{"formula": "the reaction CH3CH2OH* → CH3CHOH* + H* on Ru(0001) precovered with 1.9 (MeCp) per nm²", "case": "1.59 nm² cell", "xc": "r2SCAN+rVV10//rev-vdW-DF2", "remark": "the same calculation in rev-vdW-DF2 missed its lab check on clean surfaces' barriers; any barrier to entering the layer is left out", "energy of the transition state relative to the gas-phase reactant [eV]": 0.03}
{"formula": "the reaction HCOOH* → HCO* + OH* on Ir(211) precovered with 1.6 acac per nm²", "case": "1.82 nm² cell, acac: acetylacetonate", "xc": "optB88-vdW//rev-vdW-DF2", "remark": "the same calculation in rev-vdW-DF2 missed its lab check on clean surfaces' barriers; the layer has a lower arrangement that the search missed; counts from the reactant's rearranged layer; the top may be too high, as its layer is in a higher form than the reactant's; the search may have missed a lower arrangement of the layer; any barrier to entering the layer is left out", "energy of the transition state relative to the gas-phase reactant [eV]": -0.38}
{"formula": "N(CH3)2 dissociation step Mo((CH3)3CN)2(N(CH3)2)2* → Mo((CH3)3CN)2(N(CH3)2)* + N(CH3)2* on Mo(110), CO precoverage 4.6 nm⁻²", "case": "slab area 1.75 × 10⁻¹⁴ cm² per cell", "xc": "optB88-vdW//rev-vdW-DF2", "remark": "the same calculation in rev-vdW-DF2 missed its lab check on clean surfaces' barriers; any barrier to entering the layer is left out", "energy of the transition state relative to the gas-phase reactant [eV]": -4.35}